Ge1 N4 Si2 [Pm], S on the N site (site 5 of 8), 1/16 substitution
functional: HSE06@PBE
computed largest E<sub>g</sub> near the Fermi energy: 2.145 eV
computed highest occupied to lowest unoccupied eigenvalue gap: 1.351 eV
cell spin magnetic moment: 1 μ_B
highest spin moment of any atom: 0.070 μ_B

(010)-oriented Al1 As2 In2 P1 surface [Cm], 6.2 Å slab
functional: GGA-PBE
computed E<sub>g</sub>: 0.64 eV

ZrFePdSi2 [I-4m2], Mo substituting for Zr, 1 in 5
functional: GGA-PBE
electronic density of states near the Fermi level (within about 0.4 eV): 0.640 states/eV per atom

As2 Mg1 Sn1 [R3m]
functional: GGA-PBEsol
remark: doubtful
electronic density of states near the Fermi level (within about 0.4 eV): 0.125 states/eV per atom